{"compound": "atomic S adsorbed on bare C54-TiSi2(001)", "system": "areal density of adsorbates: 0.64 nm⁻²", "method": "r2SCAN+rVV10", "remark": "the thin slab distorts; the surface is metastable, as it has a lower form", "net Bader charge on the adsorbate [e]": -1.39, "work function change on adsorption [eV]": 0.03, "magnitude of the adsorbate's Hirshfeld spin moment [μB]": 0.00}
{"compound": "silicon adatom on silicon-precovered rhodium (111) (9.9 × 10¹⁴ preadsorbed atoms/cm²)", "system": "simulation cell of 1.01 nm² in the surface plane", "method": "rev-vdW-DF2", "net Bader charge on the adsorbate [e]": 0.53, "work function change on adsorption [eV]": 0.03, "highest harmonic wavenumber of the adsorbate [cm-1]": 276}
{"compound": "NH2 adsorbed at a hydroxylated wurtzite ZnO(0001) surface bearing 5.6 OH in bridging sites per nm²", "system": "0.92 intact molecules per nm²", "method": "r2SCAN+rVV10", "remark": "the gap nearly closes, so it's sensitive to the cell and method; the slab has an unscreened polarization field", "net Bader charge on the adsorbate [e]": -0.49, "vacuum level shift on adsorption [eV]": 0.03, "magnitude of the adsorbate's Hirshfeld spin moment [μB]": 0.15}
{"compound": "H2O on InP(100)(2×2) terminated by P dimers carrying one H per dimer", "system": "0.72 intact molecules per nm²", "method": "r2SCAN+rVV10", "net Bader charge on the adsorbate [e]": -0.02, "vacuum level shift on adsorption [eV]": -0.32}
{"compound": "Hf(NEtMe)4 adsorbed on bare Ir(111)", "system": "0.63 intact molecules per nm²", "method": "r2SCAN+rVV10", "net Bader charge on the adsorbate [e]": 0.49, "work function change on adsorption [eV]": -1.49}
{"compound": "SF4 adsorbed on bare Ge(100), with buckled dimers (p(2×2))", "system": "coverage 0.78 per nm², intact", "method": "r2SCAN+rVV10", "remark": "at best metastable, as a reacted form is lower in r2SCAN+rVV10", "net Bader charge on the adsorbate [e]": -0.35, "vacuum level shift on adsorption [eV]": 0.31}
{"compound": "Ru(chd) adsorbed on Ru/Si-terminated CsCl-type RuSi(110)", "system": "chd: 1,3-cyclohexadiene", "method": "rev-vdW-DF2", "net Bader charge on the adsorbate [e]": -0.20, "work function change on adsorption (one adsorbate per 0.97 nm²) [eV]": -0.92, "highest harmonic wavenumber of the adsorbate [cm-1]": 3089}
{"compound": "atomic F adsorbed on bare 4H-SiC(11-20)", "system": "areal density of adsorbates: 0.93 nm⁻²", "method": "r2SCAN+rVV10", "net Bader charge on the adsorbate [e]": -0.88, "vacuum level shift on adsorption [eV]": 0.16, "magnitude of the adsorbate's Hirshfeld spin moment [μB]": 0.00}
{"compound": "Cu(CH3CH(CH2)CH3) adsorbed on Al-terminated θ-CuAl2(001)", "method": "rev-vdW-DF2", "net Bader charge on the adsorbate [e]": -0.80, "work function change on adsorption (one adsorbate per 1.46 nm²) [eV]": 0.12, "highest harmonic wavenumber of the adsorbate [cm-1]": 2997}
{"compound": "RuF(ads) on I-precovered Ru(0001) with an I areal density of 5.9 × 10^14 cm⁻²", "system": "simulation cell of 1.02 nm² in the surface plane", "method": "rev-vdW-DF2", "net Bader charge on the adsorbate [e]": -0.30, "work function change on adsorption [eV]": -0.03, "highest harmonic wavenumber of the adsorbate [cm-1]": 403}
{"compound": "F2/m-HfO2(-111) adsorption system, fluorinated surface with 18.3 fluorine atoms/nm²", "system": "0.76 intact molecules per nm²", "method": "r2SCAN+rVV10", "remark": "the surface is metastable, as it has a lower form; at best metastable, as a reacted form is lower in r2SCAN+rVV10", "net Bader charge on the adsorbate [e]": -0.01, "vacuum level shift on adsorption [eV]": -0.07}
{"compound": "WO(ads) on W(110)", "method": "rev-vdW-DF2", "net Bader charge on the adsorbate [e]": -0.55, "work function change on adsorption (one adsorbate per 1.14 nm²) [eV]": -0.28, "highest harmonic wavenumber of the adsorbate [cm-1]": 669}
{"compound": "NiCp2 adsorbed on fluorinated α-Al2O3(0001), with 15.3 bridging F per nm²", "system": "0.73 intact molecules per nm²", "method": "r2SCAN+rVV10", "net Bader charge on the adsorbate [e]": 0.02, "vacuum level shift on adsorption [eV]": 0.00, "magnitude of the adsorbate's Hirshfeld spin moment [μB]": 1.96}
{"compound": "Ta(NtBu)(NEt2)3 adsorbed on amorphous Si3N4 with 4.3 NH2 and 4.3 NH per nm²", "system": "0.43 intact molecules per nm²", "method": "r2SCAN+rVV10", "remark": "one small patch, and a learned potential made the glass; the surface is metastable, as it has a lower form", "net Bader charge on the adsorbate [e]": -0.01, "vacuum level shift on adsorption [eV]": -0.05}
{"compound": "adsorbed NH2 on bare Ta(110)", "system": "0.81 intact molecules per nm²", "method": "r2SCAN+rVV10", "net Bader charge on the adsorbate [e]": -0.66, "work function change on adsorption [eV]": -0.38, "magnitude of the adsorbate's Hirshfeld spin moment [μB]": 0.00}
{"compound": "SiCl4/m-ZrO2(-111) adsorption system, fluorinated surface with 18.0 fluorine atoms/nm²", "system": "0.75 intact molecules per nm²", "method": "r2SCAN+rVV10", "remark": "the surface is metastable, as it has a lower form", "net Bader charge on the adsorbate [e]": 0.04, "vacuum level shift on adsorption [eV]": -0.15}